At the HSE06 hybrid DFT level, a Si dangling bond (backed by two C and one N) with an added Br near the nitrided SiO2/4H-SiC(11-20) interface (4H-SiC side, 0.7 Å from interface no. 2) (remark: one site in one model; the site was built around H, so may be tight; a lower structure may be missing; not checked against measurements) shows a binding energy (positive if bound) relative to a free Br atom (charge 0 before and after) of 2.72 eV, a binding energy (positive if bound) relative to a free Br atom (Fermi level at the VBM of 4H-SiC) of 1.31 eV, a binding energy (positive if bound) relative to a free Br atom (Fermi level at mid-gap of 4H-SiC) of 2.72 eV and a binding energy (positive if bound) relative to a free Br atom (Fermi level at the CBM of 4H-SiC) of 2.35 eV.